The reaction O-Hf(NEtMe)3* + AcOH → O-Hf(NEtMe)2(OAc)* + HNEtMe (co-reactant's ligand exchange; following O-H* + Hf(NEtMe)4 → O-Hf(NEtMe)3* + HNEtMe; the grafted Hf is bonded to one O and one OH of the surface) on α-cristobalite SiO2(101) with single silanols (one OH per surface Si) at 4.9 per nm² (1.63 nm² cell) was studied in r2SCAN+rVV10 (remark: the saddle may be that of another motion), where its ΔE_ZPE of the intrinsic activation barrier (adsorbed state → TS) equals -0.01 eV.